DFT results

We ran r2SCAN+rVV10 on Pn-3m Cu2O(111) on Pmc21 AlGaN2(010) [wurtzite (10-10)] and found that its work of separation is 2.25 J/m², its shortest distance across is 1.89 Å and its interface dipole is 0.12 eV.
We ran r2SCAN on a film of crystalline Ta3MoN4 on a-HfO2, interfacial oxygen 2 nm⁻² (remark: a learned potential made the glass; this method failed its lab check) and found that its effective work function is 4.022 eV.
When PdCoO2(01-15) on Bi12SiO20(100) is calculated with r2SCAN+rVV10 (remark: this method failed a lab check: work of separation), the work of separation is 1.41 J/m².
When the β-Al1.5In0.25Ga0.25O3/β-Al0.75Ga1.25O3 heterojunction, strained to β-Al1.5In0.25Ga0.25O3 (010) is calculated with a dielectric-dependent hybrid with spin–orbit coupling (remark: this method failed a lab check: barrier for holes), the hole barrier from the first layer into the second is -0.215 eV.